DFT results

Rh₂Ti₂La [I4/mmm], (100) surface, film 4.3 angstroms in thickness / TM (remark: doubtful) / D(E) averaged from about 0.2 eV below to about 0.2 eV above EF: 1.425 states/eV per atom
MoW₂Ta₂S₁₀ [Cm], nanosheet, 1 ML / PET-OMAD-S (machine-learned potential) (remark: doubtful: it includes the strain energy of another functional's geometry) / formation energy per atom: -1.00 eV atom⁻¹
Ga₂CuPdBa [P4/nmm], (110) surface, film 6.5 angstroms in thickness / r2SCAN / mean nearest-neighbour distance: 2.654 Å / slab thickness between the outermost nuclei: 4.667 Å / minimum distance between any two atoms: 2.447 Å
GaZnIr [P6̄2m], (101̄0) surface, film 14.4 angstroms in thickness / HSE06 / WF: 4.57 eV
WAg₂O₄ [Pnnm], Zn(Ag) (site 3 of 4), 1 out of 16 / HSE06 / calculated largest eigenvalue gap in the neighborhood of the Fermi level: 3.051 eV / calculated energy of the lowest unoccupied state relative to the highest occupied state: 0.000 eV; vs expt.: undoped WAg2O4 (β): optical gap = 2.93 eV (powder, UV-vis diffuse reflectance)
ordered AlAs₀.₈₇₅Sb₀.₁₂₅ [Cm], In(Al) (site 5 of 8), 1 out of 16 / HSE06 / calculated largest eigenvalue gap in the neighborhood of the Fermi level: 1.773 eV / calculated energy of the lowest unoccupied state relative to the highest occupied state: 1.773 eV
K2P3 [Fddd], neutral K vacancy (8-fold site), 40-atom cell / r2SCAN / average outward relaxation of the first-neighbor shell around the defect: 0.050 Å / maximum displacement of a host atom from its unrelaxed position: 0.211 Å
GaCuZr [P6̄m2] / PBEsol / lowest optical-branch frequency at the BZ center (negative for an imaginary mode): 128.7 cm⁻¹
purple gold (Al₂Au), Mn(Al), 1 out of 16 / r2SCAN / energy of substitution: 0.69 eV
lithium niobite (NbLiO₂), As(O), 1 out of 16 / HSE06 (remark: doubtful: it includes the strain energy of another functional's geometry) / energy of substitution: 7.19 eV
Al₃Ir [Pnma], (110) surface, film 7.8 angstroms in thickness / LDA (remark: doubtful: it includes the strain energy of another functional's geometry) / surface energy per unit area: 1.65 J/m^2
ZnTi₂N [P6₃/mmc], P(N), 1 out of 8 / PBEsol / energy of substitution: 3.59 eV
SnTiS₄ [P2₁/c] / PBEsol / formation energy per atom: -0.70 eV atom⁻¹
Sc₃Te₂Se₂ [C2/m], (001) surface, film 13.6 angstroms in thickness / HSE06 / calculated VBM–CBM gap: 0.00 eV
AlB2P3 [Pmm2], Ga substituting for Al, 1 in 8 / LDA (remark: doubtful: it includes the strain energy of another functional's geometry) / energy of substitution: 0.24 eV
ZnBeS₂ [Pna2₁] / SCAN+rVV10 / directionally averaged hole effective mass (harmonic mean): 0.577 m₀
BiLa₄As₂Te [P2/m] / r2SCAN+D3(BJ)-ATM / D(E) averaged from about 0.4 eV below to about 0.4 eV above EF: 0.322 states/eV per atom
CoSc₄ [I4/m] / PET-OMat-S (machine-learned potential) (remark: without LO-TO splitting) / ω_max(Γ): 236 cm⁻¹
Ti₂NAs [R3m] / PBEsol / compression modulus: 194 GPa
Ir₇Mn [I4/mmm], Mo(Mn), 1 out of 4 / vdW-DF / D(E) averaged from about 0.4 eV below to about 0.4 eV above EF: 0.897 states/eV per atom / spin polarization near EF: 4.66 % / total spin magnetic moment of the cell: 3.388 μ_B / highest spin moment of any atom: 3.280 μ_B
Sn₂Pd₁₃ [P1̄], (100) surface, film 9.0 angstroms in thickness / HSEsol / WF: 4.92 eV
Al₁₂Mn [Im3̄], W(Mn), 1 out of 4 / rev-vdW-DF2 / D(E) averaged from about 0.4 eV below to about 0.4 eV above EF: 0.310 states/eV per atom
SnZr₄C₂Sb [P6̄m2], neutral V(Zr) (site 1 of 2), 32-atom simulation cell / vdW-DF2 / D(E) averaged from about 0.4 eV below to about 0.4 eV above EF: 0.411 states/eV per atom
BiAu₂Sr₂, slab model of the (110) surface, ~14 Å thick, indexed on the ordered crystal's axes, outermost Sr replaced by La / HSE06 (remark: doubtful) / WF: 2.80 eV